Computed values

unsupported (100) nanosheet comprising 6 cationic layers of antipolar Pbca-HfO$_{2}$, Miller indices referred to a 10.0 × 5.2 × 5.0 Å cell, 2 HCl adsorbed per 26 Å² surface cell on each side
functional: HSE06 on r2SCAN+rVV10 geometries
remark: not checked against measurements; the bare film is only metastable
E$_{ads}$ per HCl on the clean slab (negative if exothermic): -1.687 eV